DFT results

Crystal  Symmetry  System  Method  Remark  Result
Sn12GeSiO16  P3m1  -  evGW0@r²SCAN  -  calculated largest energy gap near the Fermi level 3.052 eV; calculated HOMO-LUMO gap 3.052 eV
ordered Ge0.4375Si0.5625  Cm, #8  Vac_{Si}^× (site 3 of 9), supercell of 48 atoms  DFT-LDA  -  calculated HOMO-LUMO gap 0.000 eV
GaAl5N5As  Cm  -  HSE  doubtful  calculated band-gap energy 0.25 eV
RbBaBr3  Pmmn, #59  (100) slab, film thickness 9.8 Å  r²SCAN+rVV10  -  calculated band-gap energy 4.36 eV